DFT results

Within r2SCAN meta-GGA, TaNiPd2 (I4/mmm) is found to have a formation enthalpy of -0.39 eV/atom.